First-principles data

adatom-bearing Co(0001), reaction Co* + Hhfac(g) → Co(hfac)* + 0.5 H2(g) at the added Co atom (originally bonded to 3 Co), surface unit cell of 1.31 nm²; r²SCAN+rVV10 (remark: not checked against measurements; a state may be metastable); ΔE_uptake of the ligand: -2.34 eV
CaF2(111), reaction Ca(Me2amd)* + F* + H(Me2amd)(g) → Ca(Me2amd)2* + HF(g) (Me2amd = N,N'-dimethylacetamidinate) at a top Ca atom (originally bonded to 7 F), 1.52 nm² cell; RPBE//r²SCAN+rVV10 (remark: not checked against measurements; a state may be metastable); ΔE_uptake of the ligand: 2.11 eV
ZnF₂(110) surface, reaction Zn* + F* + Hacnac(g) → Zn(acnac)* + HF(g) (acnac = 4-iminopent-2-en-2-olate) at a top Zn atom (originally bonded to 5 F), surface unit cell of 1.65 nm²; HSE06-D3(BJ)//r²SCAN+rVV10 (remark: not checked against measurements); ΔE_uptake of the ligand: -0.60 eV
HfF₄(1̄11) surface, reaction Hf(hfac)2* + F* + Hhfac(g) → Hf(hfac)3* + HF(g) at a top Hf atom (originally bonded to 6 F), surface unit cell of 1.78 nm²; ωB97M-V//r²SCAN+rVV10 (remark: not checked against measurements; a state may be metastable); ΔE_uptake of the ligand: 0.25 eV
F-terminated m-HfO₂(1̄11) (18.3 F nm⁻²), reaction Hf* + F* + H2(g) → HfH* + HF(g) at a top Hf atom (originally bonded to 6 F; already out on the surface, 6.3 Å from its lattice site), rebuilt surface, 1.31 nm² simulation cell; rev-vdW-DF2//r²SCAN+rVV10 (remark: not checked against measurements; the surface has many rebuilt forms, and lower ones may exist; the surface is metastable, as it has a lower form); ΔE_uptake of the ligand: 2.33 eV
3/4-ML F-covered GaN(0001) (ML = one F per top Ga), reaction Ga(OCH3)2* + F* + Si(CH3)3(OCH3)(g) → Ga(OCH3)3* + SiF(CH3)3(g) at a top Ga atom (originally bonded to 3 N and 3 F), surface unit cell of 1.40 nm²; HSE06-D3(BJ)//r²SCAN+rVV10 (remark: not checked against measurements; a state may be metastable; the polar slab has an unscreened field); ΔE_uptake of the ligand: -0.61 eV
CuCl(110) surface, reaction Cu(NH3)* + NH3(g) → Cu(NH3)2* at a top Cu atom (originally bonded to 3 Cl), surface unit cell of 1.60 nm²; rev-vdW-DF2//r²SCAN+rVV10 (remark: not checked against measurements; a state is an ion pair, not a neutral adsorbed molecule; the whole slab distorted, so it may not be the real surface); ΔE_uptake of the ligand: -0.93 eV
bare anatase TiO₂ (101) slab, reaction Ti(tfac)* + Htfac(g) → Ti(tfac)2* + H* (on O) (tfac = trifluoroacetylacetonate) at a top Ti atom (originally bonded to 5 O), surface unit cell of 1.55 nm²; r²SCAN+rVV10 (remark: not checked against measurements; a state may be metastable; the last uptake includes an O atom's return to its site); ΔE_uptake of the ligand: -1.05 eV
InF3(01-12), reaction In(tfac)* + F* + Htfac(g) → In(tfac)2* + HF(g) (tfac = trifluoroacetylacetonate) at a top In atom (originally bonded to 6 F), 1.17 nm² cell; RPBE//r²SCAN+rVV10 (remark: not checked against measurements; a state may be metastable); ΔE_uptake of the ligand: 1.42 eV
SnF₄(001) surface, reaction SnBr2* + F* + HBr(g) → SnBr3* + HF(g) at a top Sn atom (originally bonded to 6 F), surface unit cell of 1.65 nm²; r²SCAN+rVV10 (remark: not checked against measurements; a state may be metastable); ΔE_uptake of the ligand: 0.35 eV
β-Si₃N₄(0001) at a coverage of 6.0 F nm⁻² plus 6.0 NH nm⁻², reaction Si* + F* + Hacnac(g) → Si(acnac)* + HF(g) (acnac = 4-iminopent-2-en-2-olate) at a top Si atom (originally bonded to 3 N and 1 F), surface unit cell of 1.50 nm²; rev-vdW-DF2//r²SCAN+rVV10 (remark: not checked against measurements); ΔE_uptake of the ligand: 0.70 eV
six-coordinate site of α-AlF₃(011̄2), reaction Al* + NH3(g) → Al(NH3)* at a top Al atom (originally bonded to 6 F), surface unit cell of 1.92 nm²; rev-vdW-DF2//r²SCAN+rVV10 (remark: not checked against measurements; a state may be metastable); ΔE_uptake of the ligand: -1.72 eV
δ-ZnCl2(100), reaction Zn(SMe2)* + SMe2(g) → Zn(SMe2)2* at a top Zn atom (originally bonded to 4 Cl), 1.82 nm² cell; ωB97M-V//r²SCAN+rVV10 (remark: not checked against measurements; a state may be metastable); ΔE_uptake of the ligand: -0.32 eV
HfOF₂ in amorphous form, reaction HfH3* + F* + SiH4(g) → HfH4* + SiH3F(g) at a top Hf atom (originally bonded to 6 F), surface unit cell of 1.39 nm²; r²SCAN+rVV10 (remark: not checked against measurements; one site of one small amorphous model); ΔE_uptake of the ligand: 0.76 eV
fluorinated bixbyite Y2O3(111), with 3.1 F per nm², reaction Y* + F* + Ga(NMe2)3(g) → Y(NMe2)* + GaF(NMe2)2(g) at a top Y atom (originally bonded to 3 O and 3 F), 1.94 nm² cell; ωB97M-V//r²SCAN+rVV10 (remark: not checked against measurements); ΔE_uptake of the ligand: 1.29 eV
ZrF₄ in amorphous form, reaction ZrI* + F* + SiI4(g) → ZrI2* + SiFI3(g) at a top Zr atom (originally bonded to 6 F), surface unit cell of 1.39 nm²; r²SCAN+rVV10 (remark: not checked against measurements; one site of one small amorphous model); ΔE_uptake of the ligand: 0.18 eV
amorphous SiO2 with 1.4 free OH per nm², reaction Si(acac)* + Hacac(g) → Si(acac)2* + H* (on O) at a top Si atom (originally bonded to 4 O), 1.45 nm² cell; r²SCAN+rVV10 (remark: not checked against measurements; a state may be metastable; another Si also takes a fifth neighbour, which the equation doesn't show; crowded by its periodic images; one patch of a glass that a learned potential made; the site is in a strained three-membered ring; the surface is metastable, as it has a lower form); ΔE_uptake of the ligand: -0.66 eV
fluorinated α-Al₂O₃(0001) with 10.2 F/nm², reaction Al(CF3COO)2* + F* + CF3COOH(g) → Al(CF3COO)3* + HF(g) at a top Al atom (originally bonded to 3 F and 3 O), rebuilt surface, 1.37 nm² simulation cell; HSE06-D3(BJ)//r²SCAN+rVV10 (remark: not checked against measurements; a state may be metastable; the surface has many rebuilt forms, and lower ones may exist); ΔE_uptake of the ligand: 0.23 eV
GaF₃ in amorphous form, reaction Ga(NH3)* + NH3(g) → Ga(NH3)2* at a top Ga atom (originally bonded to 5 F), surface unit cell of 1.39 nm²; rev-vdW-DF2//r²SCAN+rVV10 (remark: not checked against measurements; one site of one small amorphous model); ΔE_uptake of the ligand: -1.68 eV
SrF₂(111) surface, reaction Sr(NH2)* + F* + NH3(g) → Sr(NH2)2* + HF(g) at a top Sr atom (originally bonded to 7 F), surface unit cell of 1.29 nm²; HSE06-D3(BJ)//r²SCAN+rVV10 (remark: not checked against measurements); ΔE_uptake of the ligand: 1.91 eV
ScF₃(100) slab at its fivefold-coordinated site, reaction Sc* + F* + CF3COOH(g) → Sc(CF3COO)* + HF(g) at a top Sc atom (originally bonded to 5 F), surface unit cell of 1.62 nm²; ωB97M-V//r²SCAN+rVV10 (remark: not checked against measurements; includes a rearrangement of the surface); ΔE_uptake of the ligand: -0.82 eV
YF3(010) with one added YF3 unit, reaction Y* + F* + CH4(g) → Y(CH3)* + HF(g) at the added Y atom (originally bonded to 6 F), 1.66 nm² cell; r²SCAN+rVV10 (remark: not checked against measurements); ΔE_uptake of the ligand: 2.80 eV
(110) face of rutile GeO₂ without adsorbates, reaction Ge(hfac)3* + Hhfac(g) → Ge(hfac)4* + H* (on O) at a top Ge atom (originally bonded to 5 O), surface unit cell of 1.43 nm²; HSE06-D3(BJ)//r²SCAN+rVV10 (remark: not checked against measurements; a state may be metastable; crowded by its periodic images; sensitive to the slab's thickness); ΔE_uptake of the ligand: 0.00 eV
MgCl₂(101̄4) surface, reaction Mg(SCH3)* + Cl* + CH3SH(g) → Mg(SCH3)2* + HCl(g) at a top Mg atom (originally bonded to 5 Cl), surface unit cell of 1.56 nm²; HSE06-D3(BJ)//r²SCAN+rVV10 (remark: not checked against measurements); ΔE_uptake of the ligand: 0.54 eV